[SCAN] Ag3VS3Se in R3m: onset of strong absorption (10 per μm) = 1.586 eV, reflectance at 589 nm = 23.59 %, refractive index at 589 nm = 2.723, extinction coefficient at 589 nm = 0.628, refractive index at 193 nm = 1.941, extinction coefficient at 193 nm = 1.161
[mBJ] BaSiS3 in C2/m: onset of strong absorption (10 per μm) = 4.460 eV, reflectance at 589 nm = 13.82 %, refractive index at 589 nm = 2.183, extinction coefficient at 589 nm = 0.000, refractive index at 193 nm = 2.633, extinction coefficient at 193 nm = 1.175
[TPSS] germanium disulfide in P42/nmc: onset of strong absorption (10 per μm) = 3.594 eV, reflectance at 589 nm = 22.77 %, refractive index at 589 nm = 2.823, refractive index at 193 nm = 2.078; vs lab value: GeS2 (amorphous): refractive index = 2.2 (at 589 nm)
[PBEsol] CsKS in Pnma: onset of strong absorption (10 per μm) = 3.475 eV, reflectance at 589 nm = 14.47 %, refractive index at 589 nm = 2.228, extinction coefficient at 589 nm = 0.000, refractive index at 193 nm = 1.357, extinction coefficient at 193 nm = 1.170
[EV93] ordered Ga0.25Al0.75P in Pmm2, -0.75% biaxial strain in the (100) plane ({110} of the parent cubic lattice): onset of strong absorption (10 per μm) = 3.499 eV, reflectance at 589 nm = 26.39 %, refractive index at 589 nm = 3.113, extinction coefficient at 589 nm = 0.001, refractive index at 193 nm = 1.308, extinction coefficient at 193 nm = 3.226
[HSE06] GaAlSbAs in P1: onset of strong absorption (10 per μm) = 2.271 eV, reflectance at 589 nm = 36.02 %, refractive index at 589 nm = 3.978, extinction coefficient at 589 nm = 0.298, refractive index at 193 nm = 1.174, extinction coefficient at 193 nm = 2.836
[TPSSh] Sb4SiSe4S4 in Imm2: onset of strong absorption (10 per μm) = 2.119 eV, reflectance at 589 nm = 36.57 %, refractive index at 589 nm = 4.007, extinction coefficient at 589 nm = 0.450, refractive index at 193 nm = 1.345, extinction coefficient at 193 nm = 2.158
[PBEsol] low cristobalite (silica), neutral O vacancy defect, supercell of 24 atoms: onset of strong absorption (10 per μm) = 5.873 eV, reflectance at 589 nm = 4.875 %, refractive index at 589 nm = 1.567, extinction coefficient at 589 nm = 0.000, refractive index at 193 nm = 1.725, extinction coefficient at 193 nm = 0.326
[r2SCAN+D3(BJ)] tellurium dioxide in Pmc21: onset of strong absorption (10 per μm) = 4.029 eV, reflectance at 589 nm = 15.80 %, refractive index at 589 nm = 2.319, extinction coefficient at 589 nm = 0.000, refractive index at 193 nm = 2.068, extinction coefficient at 193 nm = 1.538; vs lab value: TeO2 (paratellurite, P41212): refractive index = 2.41 (single crystal)
[HSE06] Cu2ZnTiS4 in Pmn21: onset of strong absorption (10 per μm) = 2.554 eV, reflectance at 589 nm = 26.49 %, refractive index at 589 nm = 3.121, extinction coefficient at 589 nm = 0.003, refractive index at 193 nm = 2.356, extinction coefficient at 193 nm = 1.390
[HSE06+D3(BJ)] SiSTe in P21/c: onset of strong absorption (10 per μm) = 3.163 eV, reflectance at 589 nm = 20.15 %, refractive index at 589 nm = 2.629, extinction coefficient at 589 nm = 0.000, refractive index at 193 nm = 2.392, extinction coefficient at 193 nm = 1.729
[r2SCAN] AgAlSnSe4 in Imma: onset of strong absorption (10 per μm) = 2.277 eV, reflectance at 589 nm = 26.68 %, refractive index at 589 nm = 3.076, extinction coefficient at 589 nm = 0.410, refractive index at 193 nm = 1.932, extinction coefficient at 193 nm = 2.223